Computed values

## Heusler Ni2MnSn [Fm-3m], (110) surface
PET-MAD, on structures that it relaxed and DFT didn't results
remark: on (110), with the saddle 1.41 eV below the gas
MLIP activation barrier Ea for CO dissociation from the gas phase at MLIP-optimized geometries: 0.00 eV

## WMoNi₂P₄ [Pmmn], (021) slab
PET-MAD, on structures that it relaxed and DFT didn't results
remark: on (021), C next to P and W, O to W
MLIP activation barrier Ea for CO dissociation from the gas phase at MLIP-optimized geometries: 0.72 eV
energy barrier for CO(ads) dissociation from a machine learning force field (MLFF), with structures optimised by the same model: 2.69 eV
energy of the CO dissociation transition state, optimised and evaluated with a machine-learned interatomic potential: 0.72 eV
machine-learned force field (MLFF) energy of side-by-side CO dissociation products at MLFF-optimized geometries: -0.13 eV